Task: estimate the r2SCAN+rVV10 result for the reaction InCH3(g) + H* → InH(CH3)* (insertion in a surface bond) at a surface P atom on H-covered InP(001)-2×2 (one H on each dimer, 1.39 nm² cell) (remark: not checked against measurements; a lower path may exist).
Answer: activation barrier (from the adsorbed state) 0.74 eV, transition-state energy (relative to the separated reactants) -0.14 eV and reverse barrier 1.19 eV

Task: estimate the rev-vdW-DF2//r2SCAN+rVV10 result for the reaction Ge2H6(g) + Cl* → GeH3* + GeH3Cl(g) (exchange with a surface group; the two bonds swap partners) at a surface Ge atom next to Si on chlorine-passivated silicon (001) surface with 2×1 periodicity (surface supercell of 2.36 nm²) (remark: not checked against measurements; a lower path may exist).
Answer: activation barrier (from the adsorbed state) 1.96 eV, transition-state energy (relative to the separated reactants) 1.74 eV and reverse barrier (from the adsorbed products) 1.88 eV

Task: estimate the optB88-vdW//r2SCAN+rVV10 result for the reaction C5HF6O2* + H* → Hhfac at a full inhibitor layer of hexafluoroacetylacetone (enol) (bound by Hhfac + NH2* → C5HO2F6* + NH3; 1.7 per nm²) on amorphous Si3N4 with 4.3 NH2 and 4.3 NH per 100 Å² of surface (supercell area of 1.16 nm²) (remark: r2SCAN+rVV10 missed its lab check on layers' densities and losses; its edge-sharing tetrahedra may be unusually reactive; one patch of a glass that a learned potential made; the slab has a lower form).
Answer: activation barrier 3.62 eV, reaction energy (to the adsorbed products) 3.20 eV, reaction energy (to the separated products) 4.16 eV and desorption energy of the gaseous product 0.96 eV

Task: estimate the r2SCAN+rVV10 result for the reaction B-N + NH3 → B-NH2 + H-N of one molecule with one B-N bond in sp²-hybridized amorphous BN (bond selected as typical, B–N distance 1.47 Å, first shell of 3 N for the attacked B and 3 B for the leaving N, B–N–B angles involving the bond 110°, 122°) (remark: barely checked against measurements; the glass is a bond-switching model; other bonds change too; probably about 0.2 eV too low, to judge by coupled cluster on molecules; includes the molecule's move from another atom, where it may react more easily; the attacked bond doesn't fully break).
Answer: activation barrier (from the molecule's lowest state beside the bond) 2.25 eV

Q: What does rev-vdW-DF2//r2SCAN+rVV10 give for the reaction O-H* + HfCl4 → O-HfCl3* + HCl (first ligand exchange) on hydroxylated monoclinic HfO2(001) with 7.6 bridging OH/nm² (surface supercell of 1.06 nm²) (remark: r2SCAN+rVV10 missed its lab check on barriers; a higher saddle may lie on the way; a lower path may exist; the saddle covers only a later part of the step)?
A: The activation barrier (from the adsorbed state) is 1.36 eV, the transition-state energy (relative to the separated reactants) is -0.98 eV and the reverse barrier (from the adsorbed products) is 0.64 eV.

Task: estimate the rev-vdW-DF2//r2SCAN+rVV10 result for the reaction Sn (adatom) + Ga (top layer) → Sn (top layer) + Ga (adatom) (an adatom's exchange into the top layer) on clean GaAs(110) surface (surface supercell of 1.35 nm²) (remark: not checked against measurements).
Answer: activation barrier 0.99 eV and reverse barrier 1.13 eV

Q: What does ωB97M-V//r2SCAN+rVV10 give for the reaction O-AlMe(OiPr)* + H → O-AlMe(OCMe2)* + H2 (hydrogen abstraction by a radical; following O-H* + AlMe2(OiPr) → O-AlMe(OiPr)* + CH4; the grafted Al is bonded to one O and one OH of the surface) on α-cristobalite SiO2(101) surface with a single-silanol density of 4.9 nm⁻² (surface supercell of 1.63 nm²) (remark: not checked against measurements)?
A: The activation barrier (from the adsorbed state) is 0.04 eV, the transition-state energy (relative to the separated reactants) is 0.21 eV, the reverse barrier (from the adsorbed products) is 0.64 eV and the overall barrier (largest rise from any state to a later one, desorption included) is 0.21 eV.

Task: estimate the rev-vdW-DF2 on r2SCAN+rVV10 geometries result for the reaction Si-O + HCl → Si-Cl + H-O of one molecule with one Si-O bond in FSG (SiOF) with 7 at.% F (modeled as Si36F8O68) (at the bond with the lowest TS energy found) (remark: barely checked against measurements; the glass is a bond-switching model; probably about 0.2 eV too low, to judge by coupled cluster on molecules).
Answer: activation barrier (from the molecule's lowest state beside the bond) 1.26 eV

Task: estimate the r2SCAN+rVV10 result for the reaction BuPO3H2 → PC4H11O2* + O* (BuPO3H2 = butylphosphonic acid) on bare Mo(110) (1.12 nm² cell) (remark: this method missed its lab check on barriers).
Answer: activation barrier (from the adsorbed state) 0.86 eV and transition-state energy (relative to the separated reactants) -1.16 eV

Task: estimate the HSE06-D3(BJ)//r2SCAN+rVV10 with a CCSD(T) cluster correction result for the reaction H(g) + Cl* → HCl(g) (abstraction by a radical) at a surface Si atom on Cl-covered Si(001)-2×1, strained by −3.0% in its plane (2.22 nm² cell) (remark: r2SCAN+rVV10 missed its lab check on barriers).
Answer: activation barrier (from the adsorbed state) 0.53 eV, transition-state energy (relative to the separated reactants) 0.51 eV, reverse barrier (from the adsorbed products) 1.08 eV and overall barrier (largest rise from any state to a later one, desorption included) 0.53 eV

Q: What does rev-vdW-DF2//r2SCAN+rVV10 give for the reaction C2H5O* → C2H4 + O* + H* at a full inhibitor layer of ethanol (bound by EtOH + OH* → C2H5O* + H2O; 3.4 per nm²) on a-WO3 with 4.1 OH/nm² (W native oxide model) (supercell area of 1.46 nm²) (remark: r2SCAN+rVV10 missed its lab check on layers' densities and losses; a lower path may exist; may be too low, as electrons probably enter the slab's coarsely sampled conduction band; one patch of a glass that a learned potential made)?
A: The activation barrier is 1.68 eV.

Task: estimate the HSE06-D3(BJ)//r2SCAN+rVV10 result for the reaction BH3(g) → BH2* + H* (dissociative adsorption; BH2 goes to the Ge atom and H to the Sn atom) at neighbouring atoms of two dimers in one row (bare Ge and bare Sn) on unpassivated, adsorbate-free Ge(001) surface, 2×1 (surface supercell of 2.56 nm²) (remark: r2SCAN+rVV10 missed its lab check on barriers; a higher saddle may lie on the way).
Answer: activation barrier (from the adsorbed state) 1.11 eV, transition-state energy (relative to the separated reactants) -0.34 eV and reverse barrier 0.37 eV

Task: estimate the optB88-vdW//r2SCAN+rVV10 result for the reaction Ru(chd)(CO)3 → Ru(chd)(CO)2* + CO (Ru(chd)(CO)3 = tricarbonyl(1,3-cyclohexadiene)ruthenium) on a-Ta2O5 with a surface OH coverage of 4.7 per nm² (supercell area of 1.27 nm²) (remark: r2SCAN+rVV10 missed its lab check on barriers; a lower path may exist; one patch of a glass that a learned potential made; the slab has a lower form).
Answer: activation barrier (from the adsorbed state) 1.55 eV and transition-state energy (relative to the separated reactants) 0.30 eV

Task: estimate the r2SCAN on r2SCAN+rVV10 geometries result for the reaction Si-H + NH3 → Si-NH2 + H2 of one molecule with one Si-H bond in amorphous Si36N22C28H54 (SiCN:H, [H] = 39 at.%) (one representative 1.49 Å bond, attacked Si coordinated by 2 H and 2 C, leaving H by 1 Si) (remark: barely checked against measurements; the glass is a bond-switching model; probably about 0.2 eV too low, to judge by coupled cluster on molecules).
Answer: activation barrier (from the molecule's lowest state beside the bond) 2.02 eV

Q: What does HSE06-D3(BJ)//r2SCAN+rVV10 give for the reaction O-H* + HfCp(NMe2)3 → O-Hf(C5H5)(NMe2)2* + HNMe2 (HfCp(NMe2)3 = (cyclopentadienyl)tris(dimethylamido)hafnium) on a-Si2N2O surface with 1.7 NH2 nm⁻², 3.4 OH nm⁻² and 3.4 NH nm⁻² (supercell area of 1.18 nm²) (remark: r2SCAN+rVV10 missed its lab check on barriers; its edge-sharing tetrahedra may be unusually reactive; one patch of a glass that a learned potential made; the slab has a lower form)?
A: The activation barrier (from the adsorbed state) is 0.11 eV and the transition-state energy (relative to the separated reactants) is -0.95 eV.

Q: What does r2SCAN+rVV10 give for the reaction Mo(MeCp)(CO)2(NO) → Mo(MeCp)(CO)(NO)* + CO (Mo(MeCp)(CO)2(NO) = dicarbonyl(methylcyclopentadienyl)(nitrosyl)molybdenum) on amorphous Al2O3 with 7.2 OH per nm² (1.11 nm² cell) (remark: this method missed its lab check on barriers; one patch of a glass that a learned potential made; the slab has a lower form)?
A: The activation barrier (from the adsorbed state) is 1.20 eV and the transition-state energy (relative to the separated reactants) is 0.10 eV.

Q: What does rev-vdW-DF2//r2SCAN+rVV10 give for the etch step *RuBr + *Br → RuBr2(g) (the Ru is an adatom, and takes Br from the terrace) on Ru(0001) with 4.0 Br/nm² on the terrace (cell area 1.01 nm²) (remark: not checked against measurements; a higher saddle may lie on the way)?
A: The activation barrier is 0.44 eV and the reverse barrier (from the adsorbed products) is 0.33 eV.

Task: estimate the rev-vdW-DF2//r2SCAN+rVV10 result for the etch step *ReBr + *Br → ReBr2(g) (the Re is an adatom, and takes Br from the terrace) on Re(0001) with 3.8 Br/nm² on the terrace (cell area 1.05 nm²) (remark: not checked against measurements; a higher saddle may lie on the way).
Answer: activation barrier 0.40 eV and reverse barrier (from the adsorbed products) 0.04 eV

Q: What does rev-vdW-DF2//r2SCAN+rVV10 give for the reaction BuSH → C4H9S* + H* (by C-H scission; BuSH = butanethiol) on bare TiC(100) (1.21 nm² cell) (remark: r2SCAN+rVV10 missed its lab check on barriers)?
A: The activation barrier (from the adsorbed state) is 1.18 eV and the transition-state energy (relative to the separated reactants) is 0.23 eV.

Task: estimate the RPBE//r2SCAN+rVV10 result for the reaction SiMe3(NMe2) → SiMe3* + NMe2* (dissociative adsorption) on bare GaAs(110) (1.35 nm² cell) (remark: r2SCAN+rVV10 missed its lab check on barriers).
Answer: activation barrier (from the adsorbed state) 1.31 eV, transition-state energy (relative to the separated reactants) 1.80 eV, reverse barrier 0.91 eV and overall barrier (largest rise from any state to a later one) 1.80 eV

Q: What does HSE06-D3(BJ)//r2SCAN+rVV10 give for the reaction Cl* + H* → HCl(g) (recombinative desorption; both atoms leave one Ge atom) with both atoms from the first of two neighbouring top atoms that aren't dimerised (GeH-Cl and GeH-H) on otherwise H-covered Ge(001)-2×1 (2.56 nm² cell) (remark: r2SCAN+rVV10 missed its lab check on barriers)?
A: The activation barrier is 2.00 eV and the reverse barrier (from the adsorbed products) is 0.74 eV.

Q: What does r2SCAN+rVV10 give for the ligand transfer F* + Al(CH3)3 → CH3* + AlF(CH3)2, which hands CH3 to a top Hf atom (originally bonded to 6 F) on amorphous HfF4 model (cell area 1.39 nm²) (remark: this method missed its lab check on barriers; a higher saddle may lie on the way; a lower path may exist; one site of one small amorphous model)?
A: The activation barrier (from the adsorbed state) is 0.04 eV, the transition-state energy (relative to the separated reactants) is -1.45 eV, the reverse barrier (from the adsorbed products) is 0.18 eV and the overall barrier (largest rise from any state to a later one, desorption included) is 1.85 eV.

Task: estimate the rev-vdW-DF2//r2SCAN+rVV10 result for the reaction MoOF4 → MoOF3* + F* on hydroxylated m-ZrO2(-111) with 4.5 bridging OH/nm² (supercell area of 1.33 nm²) (remark: r2SCAN+rVV10 missed its lab check on barriers; includes a rearrangement of the surface).
Answer: activation barrier (from the adsorbed state) 1.26 eV

Q: What does r2SCAN+rVV10 give for the reaction Hf(OiPr)4 → Hf(OiPr)3* + OiPr* (Hf(OiPr)4 = tetraisopropoxohafnium) on bare Cu(111) surface (supercell area of 1.48 nm²) (remark: this method missed its lab check on barriers)?
A: The activation barrier (from the adsorbed state) is 0.55 eV and the transition-state energy (relative to the separated reactants) is -1.44 eV.